Q: What does transition-state theory on r²SCAN+rVV10 give for one NH3 molecule in SiOCN glass (H atomic fraction 11%, model stoichiometry Si40O40N18C10H14) (at one cell's bottleneck, in a ring of 8 Si, 2 C, 1 N and 5 O atoms, centred 2.22 Å from the nearest atom of the undisturbed glass, closest contact H to N 1.91 Å) (remark: not checked against measurements; the glass is a bond-switching model; uncertain by an order of magnitude or more; a real film may be far more permeable)?
A: The log10(P in mol/m/s/Pa) for the given cell, dilute-gas regime, 200 °C is -20.8 and the log10(P in mol/m/s/Pa) for the given cell, dilute-gas regime, 400 °C is -19.2.

Q: What does transition-state theory on PBE0-D3(BJ) on r²SCAN+rVV10 geometries give for one HF molecule in densified glassy SiO2 (remark: not checked against measurements; the glass is a bond-switching model; may hold only below about 10^4 Pa; uncertain by an order of magnitude or more; a real film may be far more permeable; in some cells a lower path may be missing)?
A: The decadic logarithm of the gas permeability coefficient in mol/(m s Pa), low-concentration limit, 25 °C, median of 5 model cells is -28.0.

Q: What does transition-state theory on rev-vdW-DF2 on r²SCAN+rVV10 geometries give for one He atom in HfSiO4 (amorphous) (remark: not checked against measurements; a learned potential made the glass; uncertain by an order of magnitude or more; a real film may be far more permeable)?
A: The decadic logarithm of the gas permeability coefficient in mol/(m s Pa), low-concentration limit, 25 °C, median of 5 model cells is -22.6, the decadic logarithm of the gas permeability coefficient in mol/(m s Pa), low-concentration limit, 200 °C, median of 5 model cells is -19.2, the decadic logarithm of the gas permeability coefficient in mol/(m s Pa), low-concentration limit, 400 °C, median of 5 model cells is -17.4 and the decadic logarithm of the gas permeability coefficient in mol/(m s Pa), low-concentration limit, 900 °C, median of 5 model cells is -15.6.

Task: estimate the transition-state theory on rev-vdW-DF2 on r²SCAN+rVV10 geometries result for one triplet O2 molecule in a-Si:H with 10 at.% H (H12Si108 model) (remark: not checked against measurements; a learned potential made the glass; the search can miss sites where the gas takes an electron or reacts; for the intact gas, which may also react with the glass; may be too low, as a cell with no path isn't counted; uncertain by an order of magnitude or more; a real film may be far more permeable; in some cells the gas reacts beyond the saddle, or another electronic state may be lower).
Answer: log10 of the permeability in mol/(m s Pa) (dilute gas, 25 °C, median from one cell) -33.9, log10 of the permeability in mol/(m s Pa) (dilute gas, 200 °C, median from one cell) -27.0 and log10 of the permeability in mol/(m s Pa) (dilute gas, 400 °C, median from one cell) -23.4

Q: What does transition-state theory on rev-vdW-DF2 on r²SCAN+rVV10 geometries give for one Cl2 molecule in amorphous silicon oxycarbide with 9% C and no H (modelled as Si42C10O64) (remark: not checked against measurements; the glass is a bond-switching model; may hold only below about 10^2 Pa; for the intact gas, which may also react with the glass; may be too low, as a cell with no path isn't counted; uncertain by an order of magnitude or more; a real film may be far more permeable; in some cells the top is approximate, as no saddle converged)?
A: The decadic logarithm of the gas permeability coefficient in mol/(m s Pa), low-concentration limit, 25 °C, median of 4 model cells is -33.2.

Task: estimate the transition-state theory on PBE0-D3(BJ) on r²SCAN+rVV10 geometries result for one He atom in Si2N2O (amorphous) (remark: not checked against measurements; a learned potential made the glass; uncertain by an order of magnitude or more; a real film may be far more permeable).
Answer: decadic logarithm of the gas permeability coefficient in mol/(m s Pa), low-concentration limit, 25 °C, median of 5 model cells -29.0, decadic logarithm of the gas permeability coefficient in mol/(m s Pa), low-concentration limit, 200 °C, median of 5 model cells -23.3, decadic logarithm of the gas permeability coefficient in mol/(m s Pa), low-concentration limit, 400 °C, median of 5 model cells -20.4 and decadic logarithm of the gas permeability coefficient in mol/(m s Pa), low-concentration limit, 900 °C, median of 5 model cells -17.4

Q: What does transition-state theory on r²SCAN+rVV10 give for one H2 molecule in organosilicate glass (SiCOH) with CH3/Si = 2/3 (Si27C18O45H54 model) (diffusion bottleneck in a single cell, Si13O13 ring, centred 1.39 Å from the closest atom of the pristine glass, closest contact H···H at 2.20 Å) (remark: not checked against measurements; the glass is a bond-switching model; uncertain by an order of magnitude or more; a real film may be far more permeable)?
A: The log10(P in mol/m/s/Pa) for the given cell, dilute-gas regime, 25 °C is -15.5, the log10(P in mol/m/s/Pa) for the given cell, dilute-gas regime, 200 °C is -14.1 and the log10(P in mol/m/s/Pa) for the given cell, dilute-gas regime, 400 °C is -13.4.

Q: What does transition-state theory on r²SCAN+rVV10 give for one HF molecule in a-SiC:H with 42 at.% H (modeled as Si40C44H60) (at the bottleneck of one simulation cell, centered 1.34 Å from the nearest atom of the unperturbed glass, shortest guest–host contact H···H 1.24 Å) (remark: not checked against measurements; the glass is a bond-switching model; may hold only below about 10^4 Pa; uncertain by an order of magnitude or more; a real film may be far more permeable)?
A: The log10(P in mol/m/s/Pa) for the given cell, dilute-gas regime, 25 °C is -17.1.

Task: estimate the transition-state theory on r²SCAN on r²SCAN+rVV10 geometries result for one HCl molecule in hybrid organosilica glass (SiCOH) with CH2 substituted for one in four bridging oxygens (simulation cell Si32C16O48H32) (remark: not checked against measurements; the glass is a bond-switching model; uncertain by an order of magnitude or more; a real film may be far more permeable; in some cells the top is approximate, as no saddle converged, or what the saddle joins is unconfirmed, or the barrier is only a lower bound for its path, or a lower path may be missing).
Answer: decadic logarithm of the gas permeability coefficient in mol/(m s Pa), low-concentration limit, 200 °C, median of 5 model cells -25.2 and decadic logarithm of the gas permeability coefficient in mol/(m s Pa), low-concentration limit, 400 °C, median of 5 model cells -22.1

Q: What does transition-state theory on r²SCAN+rVV10 give for one H2 molecule in hydrogenated amorphous silicon nitride (SiN:H) with 20% H (modelled as Si44N62H26) (at one cell's bottleneck, in a ring of 10 Si and 10 N atoms, centred 1.52 Å from the nearest atom of the undisturbed glass, closest contact H to H 1.73 Å) (remark: not checked against measurements; the glass is a bond-switching model; uncertain by an order of magnitude or more; a real film may be far more permeable)?
A: The log10(P in mol/m/s/Pa) for the given cell, dilute-gas regime, 25 °C is -25.4, the log10(P in mol/m/s/Pa) for the given cell, dilute-gas regime, 200 °C is -21.0 and the log10(P in mol/m/s/Pa) for the given cell, dilute-gas regime, 400 °C is -18.7.

Q: What does transition-state theory on PBE0-D3(BJ) on r²SCAN+rVV10 geometries give for one CO2 molecule in SiBCN glass (H atomic fraction 8%, model stoichiometry Si28B24N54C8H10) (remark: not checked against measurements; the glass is a bond-switching model; for the intact gas, which may also react with the glass; may be too low, as a cell with no path isn't counted; uncertain by an order of magnitude or more; a real film may be far more permeable; in some cells the gas reacts beyond the saddle)?
A: The decadic logarithm of the gas permeability coefficient in mol/(m s Pa), low-concentration limit, 200 °C, median of 3 model cells is -24.5 and the decadic logarithm of the gas permeability coefficient in mol/(m s Pa), low-concentration limit, 400 °C, median of 3 model cells is -21.8.

Task: estimate the transition-state theory on r²SCAN+rVV10 result for one CO2 molecule in B/P co-doped amorphous silica (3 B and 2 P per 14 Si, Si28B6P4O75 supercell) (remark: not checked against measurements; the glass is a bond-switching model; may hold only below about 10^4 Pa; uncertain by an order of magnitude or more; a real film may be far more permeable).
Answer: decadic logarithm of the gas permeability coefficient in mol/(m s Pa), low-concentration limit, 25 °C, median of 5 model cells -29.6

Task: estimate the transition-state theory on r²SCAN+rVV10 result for one Kr atom in a-SiO2 with OH:Si = 1:6 (Si36O75H6 cell) (one amorphous cell, at the diffusion path's bottleneck, nearest atom 0.87 Å from its center in the gas-free matrix, minimum penetrant–matrix distance Kr–H 2.74 Å) (remark: not checked against measurements; the glass is a bond-switching model; may hold only below about 10^5 Pa; uncertain by an order of magnitude or more; a real film may be far more permeable).
Answer: log10(P in mol/m/s/Pa) for the given cell, dilute-gas regime, 25 °C -30.7

Q: What does transition-state theory on r²SCAN+rVV10 give for one Xe atom in fluorosilicate glass (SiOF) with 7% F (modelled as Si36F8O68) (at one cell's bottleneck, in a ring of 10 Si and 10 O atoms, centred 1.17 Å from the nearest atom of the undisturbed glass, closest contact Xe to F 2.80 Å) (remark: not checked against measurements; the glass is a bond-switching model; uncertain by an order of magnitude or more; a real film may be far more permeable)?
A: The log10(P in mol/m/s/Pa) for the given cell, dilute-gas regime, 25 °C is -45.2, the log10(P in mol/m/s/Pa) for the given cell, dilute-gas regime, 200 °C is -33.8, the log10(P in mol/m/s/Pa) for the given cell, dilute-gas regime, 400 °C is -27.9 and the log10(P in mol/m/s/Pa) for the given cell, dilute-gas regime, 900 °C is -22.0.

Task: estimate the transition-state theory on r²SCAN+rVV10 result for one triplet O2 molecule in hydrogenated amorphous silicon carbonitride (a-SiCN:H, 39 at.% H, Si36N22C28H54 cell) (remark: not checked against measurements; the glass is a bond-switching model; the search can miss sites where the gas takes an electron or reacts; uncertain by an order of magnitude or more; a real film may be far more permeable).
Answer: decadic logarithm of the gas permeability coefficient in mol/(m s Pa), low-concentration limit, 25 °C, median of 5 model cells -19.4, decadic logarithm of the gas permeability coefficient in mol/(m s Pa), low-concentration limit, 200 °C, median of 5 model cells -17.7 and decadic logarithm of the gas permeability coefficient in mol/(m s Pa), low-concentration limit, 400 °C, median of 5 model cells -16.8

Q: What does transition-state theory on rev-vdW-DF2 on r²SCAN+rVV10 geometries give for one H2O molecule in amorphous hydrogenated carbon (a-C:H) containing 36 at.% hydrogen (C96H54 model) (remark: not checked against measurements; the glass is a bond-switching model; may hold only below about 10^3 Pa; for the intact gas, which may also react with the glass; uncertain by an order of magnitude or more; a real film may be far more permeable)?
A: The decadic logarithm of the gas permeability coefficient in mol/(m s Pa), low-concentration limit, 25 °C, median of 5 model cells is -34.2.

Q: What does transition-state theory on r²SCAN+rVV10 give for one He atom in TiO2 (amorphous) (at one cell's limiting aperture, a ring window of 6 Ti and 6 O atoms, centered 1.34 Å from the closest atom of the undeformed glass, nearest contact He–O 2.02 Å) (remark: not checked against measurements; a learned potential made the glass; bonds of the glass change; uncertain by an order of magnitude or more; a real film may be far more permeable)?
A: The log10(P in mol/m/s/Pa) for the given cell, dilute-gas regime, 25 °C is -38.9, the log10(P in mol/m/s/Pa) for the given cell, dilute-gas regime, 200 °C is -29.5 and the log10(P in mol/m/s/Pa) for the given cell, dilute-gas regime, 400 °C is -24.7.

Q: What does transition-state theory on r²SCAN+rVV10 give for one HF molecule in Si22C22O33H66 supercell representing low-k OSG (SiCOH) with one terminal methyl per Si (at the bottleneck of one simulation cell, centered 1.89 Å from the nearest atom of the unperturbed glass, shortest guest–host contact H···H 2.02 Å) (remark: not checked against measurements; the glass is a bond-switching model; may hold only below about 10^3 Pa; a lower path may be missing; the top is approximate, as no saddle converged; uncertain by an order of magnitude or more; a real film may be far more permeable)?
A: The log10(P in mol/m/s/Pa) for the given cell, dilute-gas regime, 25 °C is -10.9.

Task: estimate the transition-state theory on r²SCAN+rVV10 result for one Ar atom in Ta2O5 (amorphous) (one amorphous cell, at the diffusion path's bottleneck, nearest atom 1.24 Å from its center in the gas-free matrix, minimum penetrant–matrix distance Ar–O 2.64 Å) (remark: not checked against measurements; a learned potential made the glass; bonds of the glass change; one of the path's saddles is unconfirmed, so the barrier may be too low; uncertain by an order of magnitude or more; a real film may be far more permeable).
Answer: log10(P in mol/m/s/Pa) for the given cell, dilute-gas regime, 25 °C -78.3, log10(P in mol/m/s/Pa) for the given cell, dilute-gas regime, 200 °C -54.5 and log10(P in mol/m/s/Pa) for the given cell, dilute-gas regime, 400 °C -42.4